PBEsol run on PtSe₄Te, neutral vacant Se site (next to 1 Pt and 2 Te) in a sheet, 36-atom simulation cell, with respect to the elemental phases finished: formation enthalpy = 0.60 eV
MACE-MPA-0 (machine-learned potential) run on monoclinic C₅Hf₅NTi (P2/m), neutral H interstitial, 24-atom simulation cell, with respect to the elemental phases finished: formation enthalpy = 0.76 eV
HISS run on (001) monoclinic MoV₁₀ surface (C2/m), 5.6 Å thick film finished: near-Fermi-level density of states (DOS, window half-width ≈ 0.2 eV) = 0.496 states/eV per atom
PBEsol run on tetragonal CSi₇ (I-42m), neutral C self-interstitial, Si-rich case, periodic cell with 32 atoms finished: formation enthalpy = 1.95 eV
PBEsol run on (010) rhombohedral AsCsPb surface (R3m), 15.3 Å thick film finished: E_vac − E_CBM = 2.52 eV
SCAN run on (001) tetragonal Ga₄Rh surface (P-42₁c), 6.5 Å thick film finished: near-Fermi-level density of states (DOS, window half-width ≈ 0.2 eV) = 0.457 states/eV per atom
PET-OMat-S (machine-learned potential) run on orthorhombic HgPbTe₄Zn₂ (Pmm2), neutral vacant Te site (next to 1 Hg, 1 Pb and 2 Zn), 32-atom simulation cell, with respect to the elemental phases finished: formation enthalpy = 0.99 eV
LDA run on PuRh3 (Pm-3m) (remark: doubtful: the reference from which the result counts may be unsound) finished: enthalpy of formation = -0.24 eV per atom; vs expt.: formation enthalpy -0.513 eV/atom (298 K, Knudsen effusion mass spectrometry)
PBEsol run on hexagonal AuLaSi (P-6m2) (remark: without LO-TO splitting) finished: ω_max(Γ) = 289 cm^-1
r2SCAN run on CaLa3Pt2 (Pmc21), neutral Ca-on-Pt antisite (next to 2 Ca and 5 La), 24-atom cell finished: near-Fermi-level density of states (DOS, window half-width ≈ 0.4 eV) = 0.925 states/eV per atom
HISS run on RbVOBr4 (C2), neutral H interstitial, 28-atom cell finished: calculated largest gap near E_F = 2.250 eV, calculated HOMO-LUMO gap = 2.250 eV, net μ_spin per cell = 1 μ_B
HSE06 run on trigonal Bi₄GeSe₇ (P-3m1), Sn-for-Bi substitution (site 2 of 2), site fraction 1/12 (remark: doubtful) finished: calculated largest gap near E_F = 0.321 eV
PET-OMAD-S (machine-learned potential) run on tetragonal ordered RuGe₀.₂Si₀.₈ (P4/mmm) finished: lowest zone-center optical phonon frequency (negative if imaginary) = 61.17 cm^-1
r2SCAN+SOC run on (10-10) hexagonal PdScY surface (P-62m), 6.1 Å thick film finished: near-Fermi-level density of states (DOS, window half-width ≈ 0.2 eV) = 1.569 states/eV per atom
r2SCAN run on triclinic C₄Hf₂NbW (P-1), Mn-for-Nb substitution, site fraction 1/4 finished: spin polarization near the Fermi level = 0.04 %
LDA run on 1T-HfS₂, 2D sheet, 1L nanosheet finished: CBM effective mass = 0.42 m0
r2SCAN run on (11-20) trigonal AgS₂Y surface (P3m1), 8.0 Å thick film finished: E_vac − E_CBM = 2.76 eV
GAM run on infinite-layer BaCuO₂, neutral vacant O site, 32-atom simulation cell, with respect to the elemental phases (remark: doubtful: it includes the strain energy of another functional's geometry) finished: formation enthalpy = 1.24 eV
r2SCAN run on hexagonal C₄HfSiTi₆ (P-6m2), neutral vacant Ti site (site 3 of 3), 48-atom simulation cell, with respect to the elemental phases finished: formation enthalpy = 7.54 eV
HSE06 run on Ti3Co5B2 (P4/mbm), neutral Co-on-B antisite, 40-atom cell finished: near-Fermi-level density of states (DOS, window half-width ≈ 0.4 eV) = 0.260 states/eV per atom
SCAN+rVV10 run on monoclinic ordered ZnS₀.₂Se₀.₆Te₀.₂ (Cm), neutral F interstitial, periodic cell with 30 atoms finished: calculated largest gap near E_F = 1.071 eV, calculated HOMO-LUMO gap = 0.000 eV
PBEsol run on triclinic As₂CuFe₂H₂O₁₀ (P-1), neutral vacant O site (next to 1 As and 1 Fe), 34-atom simulation cell, with respect to the elemental phases (remark: not the ground state; doubtful) finished: formation enthalpy = 2.15 eV
SevenNet-l3i5 (machine-learned potential) run on orthorhombic Au₂CuNiSn₂ (Immm) finished: volume per atom = 18.4 A^3/atom
r2SCAN run on hexagonal NTa₂ (P-31m), W-for-Ta substitution, site fraction 1/18 finished: near-Fermi-level density of states (DOS, window half-width ≈ 0.4 eV) = 0.382 states/eV per atom